DFT results

Crystal; Space group; System; Functional; V/N [A^3/atom]
SrZn2Cl5F; Cm; -; r2SCAN; 27.8
CsRb3K2As2; P3m1; -1% uniaxial strain along [0001]; PBEsol; 40.1
In2 Nb1 Rh3; P4/mmm; -; PBEsol; 15.9
RbCl2F; P4/mmm; +0.5% uniaxial strain along [100]; vdW-DF-C09; 25.9